First-principles data

initially bare α-quartz SiO2(0001), closed by siloxane bridges, after replacing 7.0 O per nm² by 2 Cl each, 1.44 nm² cell by r²SCAN+rVV10 (remark: a rebuilt layer, which a real surface needn't reach; from a provisional projection) => mean Cl-Si ICOHP (added Cl bonded to 1 Si) -8.10 eV, mean Cl-Si bond order ICOBI (added Cl bonded to 1 Si) 0.91
reaction Rh(EtCp)(chd)* → Rh(cyclo[CH2CHCHCHCHCH])(EtCp)* + H* on Rh(111), chd: 1,3-cyclohexadiene by harmonic transition-state theory on RPBE//rev-vdW-DF2 (remark: the reactant is unbound in this method, so this means little) => log10 of the forward rate constant in s⁻¹ (200 °C) 7.7, log10 of the forward rate constant in s⁻¹ (300 °C) 8.6, log10 of the forward rate constant in s⁻¹ (400 °C) 9.3
reaction Ru(EtCp)(dmpd)* → Ru(CH3C(CH)CHC(CH2)CH3)(EtCp)* + H* on Ru(0001) precovered with 10.1 H per nm², 1.59 nm² cell, dmpd: 2,4-dimethylpentadienyl by optB88-vdW//rev-vdW-DF2 (remark: the same calculation in rev-vdW-DF2 missed its lab check on clean surfaces' barriers; the search may have missed a lower arrangement of the layer) => activation barrier from the adsorbed reactant 0.91 eV, energy of the transition state less that on the clean surface, both relative to the gas 0.42 eV
Ca-Si co-doped wurtzite AlN with 16.7% Ca and 16.7% Si on the cation sites, (0001) layer biaxially strained by -1%, one quasi-random Al₃₂Ca₈Si₈N₄₈ structure, one polar domain by r²SCAN+rVV10 (remark: not checked against measurements) => piezoelectric constant e31 -0.67 C/m², piezoelectric constant e15 -0.44 C/m², piezoelectric constant e31,f of a clamped film -0.95 C/m²
Ga-Zn-O in the amorphous phase (Ga:Zn at. ratio 5:1), O atom (bonded to 3 Ga; 3.74 Å from the defect) at interstitial H (charge +1; as a hydroxyl; nearest metals Ga at 2.5 Å, Zn at 2.6 Å, Ga at 2.8 Å, Ga at 3.4 Å and Zn at 3.5 Å) by HSE06 on r²SCAN geometries (remark: such values missed their lab check; a learned potential made the glass; includes a lasting rearrangement of the glass) => quadrupole coupling C_Q of ¹⁷O 5.78 MHz
gas-phase dissociation InMe2(PH3)⁺ → InMe2 + PH3⁺ by ωB97M-V//ωB97X-D3(BJ) (remark: not checked against measurements) => dissociation energy at 0 K 4.80 eV
sodium–tellurium neutral-atom pair in isolation, energies in the center-of-mass system, collision at zero impact parameter, lowest state found by scalar-relativistic MP2 (remark: not checked against measurements) => distance of closest approach (at 1 eV) 2.005 Å, distance of closest approach (at 3 eV) 1.852 Å, distance of closest approach (at 10 eV) 1.577 Å, distance of closest approach (at 30 eV) 1.282 Å, distance of closest approach (at 100 eV) 0.996 Å, distance of closest approach (at 300 eV) 0.761 Å
the second transition state in the aqueous cleavage of the B-F bond of [B(OH)3-F]⁻ by water, 3 further explicit waters, in pure water, dissociative path; at this point: B-O forms by B3LYP-D4/C-PCM => B-F distance (bond to the leaving group) 3.746 Å, magnitude of the imaginary frequency 221 cm-1, B-O distance (forming bond) 1.924 Å, angle between the forming bond and the bond to the leaving group 38 degrees
Ta solute atom at a CSL interface of Mo(110) and Ru(0001), solute coverage 1 atom per 1.05 nm², 15:16 coincidence cell, 24.7° rotation, Ru strained 3% and 0.9% by r²SCAN (remark: not checked against measurements; an idealized interface, with no sites tried inside the Ru) => free-surface segregation energy from a substitutional site in bulk Mo (negative if bound) (solute on the Mo fracture surface) 0.02 eV
ReAl₆ (Cmcm, No. 63), Al_Re–V_Re defect complex by RPBE (remark: the same calculation in r2SCAN missed its lab check on diffusion in compounds) => effective formation energy (stoichiometric crystal at 300 °C) 2.07 eV
gaseous MoCp2(OMe)2, name: bis(cyclopentadienyl)dimethoxomolybdenum by ωB97M-V without VV10//ωB97X-D3(BJ) => dipole moment 3.54 D
amorphous oxide with a metal composition of In:Ga:Zn = 2:2:1, O atom (bonded to 3 In and 1 Ga; 3.02 Å from the defect) at interstitial H (charge +1; as a hydroxyl; nearest metals In at 2.6 Å, Ga at 2.6 Å, In at 2.7 Å, Ga at 2.7 Å and Ga at 3.0 Å) by r²SCAN (remark: not checked against measurements; a learned potential made the glass; without the cell's charged background, about 0.2 eV higher per unit of positive charge; with the core hole its sign may differ) => initial-state O 1s binding-energy shift (relative to its element's mean in the defect-free film) 0.93 eV, initial-state O 1s binding-energy shift (relative to the same atom without the defect) 0.14 eV
amorphous HfO₂ surface bearing 6.7 OH groups per nm², reaction O-H* + HfCp2Me2 → O-Hf(C5H5)2Me* + CH4 (HfCp2Me2 = bis(cyclopentadienyl)dimethylhafnium) at a full inhibitor layer of acetic acid (bound by AcOH + OH* → C2H3O2* + H2O; 6.7 per nm²), less one molecule per cell,, in-plane cell area 1.19 nm² by r²SCAN+rVV10 (remark: not checked against measurements; a surface atom is drawn up, over an unknown barrier; an unconfirmed saddle; one patch of a glass that a learned potential made) => transition-state energy (relative to the separated reactants) 0.58 eV, activation barrier (from the adsorbed state) 1.32 eV, shift of the transition-state energy by the inhibitor (inhibited less uninhibited surface, each at its best site) 1.02 eV
amorphous-phase InGaZnO₄, O atom (bonded to 1 In, 1 Ga and 2 Zn; 2.56 Å from the defect) at an O vacancy holding one H (charge -1; as H on metal; the missing O was bonded to 3 In and 1 Ga; nearest metals Ga at 2.0 Å, Ga at 2.2 Å, In at 2.3 Å, In at 2.3 Å and In at 2.9 Å) by HSE06 on r²SCAN geometries (remark: such values missed their lab check; a learned potential made the glass; metals trap two of the electrons, and in HSE06 such forms are almost never as stable as charge +1; includes a lasting rearrangement of the glass) => quadrupole coupling C_Q of ¹⁷O 3.14 MHz
peroxide state of self-trapped holes (charge +2) in amorphous Ga-Zn oxide with cation ratio Ga:Zn = 2:1, on atoms within a few Å of an O site at the VBM, initially bonded to Ga (1.86 Å), Zn (1.88 Å) and Zn (2.00 Å), EF at the CBM, relative to the pristine film by HSE (remark: a learned potential made the glass; not checked against measurements, and a related check on crystals missed; one site in one model; includes a lasting rearrangement of the glass) => formation energy (charge +2) 4.72 eV
Mo(110) surface with a 1/2 ML (2×1) oxygen overlayer in threefold sites, Si atom (bonded to 2 C and 2 N, and to O of the surface) of intact adsorbed SiMe2(NMe2)2, coverage = 0.89/nm2 by r²SCAN+rVV10 => shortest bond length Si-C 1.88 Å, longest bond length Si-C 1.91 Å, shortest bond length Si-N 1.92 Å, longest bond length Si-N 1.93 Å, bond length Si-O (to the surface) 1.91 Å, height above the adsorbate-free surface's top heavy atom 1.9 Å
AlIr (Pm-3m, No. 221), isolated [110] wire in vacuum, 0.57 nm in diameter,, 8 atoms/cell, cell formula Al₄Ir₄, 300 K, I ∥ wire axis by r²SCAN (remark: not checked against measurements; gapped, so only thermal carriers conduct and the value is very unsure) => ballistic conductance 0.0537 G₀, ballistic conductance per cross-sectional area 0.0164 ×10¹⁵ S/m², ratio to the bulk's ballistic conductance per area 0.0536, ratio to the bulk's conductivity (at the same constant relaxation time) 0.0125
wurtzite aluminium nitride (P6₃mc, No. 186), missing nitrogen atom (v_N), total spin moment of 1 μB in the 0 charge state and 0 μB in the -1 charge state by r²SCAN (remark: the spin is unsure; a lower electronic state was found; such barriers missed their lab check, and real ones can be far lower) => classical capture barrier from the configuration-coordinate curves (electron capture at charge 0) 0.01 eV, Marcus capture barrier (electron capture at charge 0) 0.01 eV
D022 Al3Ti(112) with 8.2 O atoms per nm², deposited at random and annealed, mean of 2 samples, 110 Å² surface cell by r²SCAN (remark: not checked against measurements) => fraction of reflected electrons that keep their in-plane wavevector 0.35, fraction of electrons reflected into another band 0.40
Y_Zr + V_O complex at the (100)-plane 180° domain wall in Pca2₁ orthorhombic ZrO₂, with the tetragonal pattern reversed and the polar layers in register, charge +1, defect at (0, 0, 0) and (-0.25, -0.25, 0.25) of the non-polar parent's cell, 3-fold O site, one defect per 51 Å² of wall by r²SCAN on r²SCAN+rVV10 geometries (remark: not checked against measurements; uncorrected for its images' field, which can attract the wall) => size of its energy difference between the two domains 0.005 eV
bixbyite indium sesquioxide (Ia-3, No. 206), potassium dopant on an indium site (K_In), In position of site symmetry S₆, defect charge -2 by r²SCAN => distance from K to O (the 6 nearest O) 2.51 Å
Te-doped 3C-SiC (F-43m) with 6.25% of the C sites substituted (3.0×10²¹ cm⁻³), neutral dopants arranged periodically, fixed undoped r2SCAN cell, without spin-orbit interaction by r²SCAN (remark: not checked against measurements) => spectral weight kept by the unfolded band (at the Fermi surface) 68 %, share of the band on Te (at the Fermi surface) 7.6 %, share of the band on the replaced atom before doping (at the Fermi surface) 1.3 %
P substituting for Si at the coincidence interface of C54 TiSi2(001) with Si-terminated 3C-SiC(111), 1 solute per 0.59 nm², 3:7 surface-cell coincidence, twist 10.7°, SiC strain 1.6% and 1%, axes set so that a < b < c by RPBE (remark: the same calculation in r2SCAN missed its lab check; an idealized interface, with no sites tried inside the SiC) => Rice-Wang change in the work of separation per solute atom (negative if embrittling) (solute on the TiSi2 fracture surface) -0.49 eV
gaseous ZnMe(OSiMe3), name: methyl(trimethylsiloxo)zinc by binary-encounter-Bethe (BEB) theory on Hartree-Fock orbitals with an ωB97M-V threshold (remark: not checked against measurements) => electron-impact ionization rate coefficient (Maxwellian electrons, kT = 2 eV) 4.1e-16 m³/s, electron-impact ionization rate coefficient (Maxwellian electrons, kT = 3 eV) 3.4e-15 m³/s, electron-impact ionization rate coefficient (Maxwellian electrons, kT = 5 eV) 2.3e-14 m³/s, electron-impact ionization rate coefficient (Maxwellian electrons, kT = 10 eV) 1.3e-13 m³/s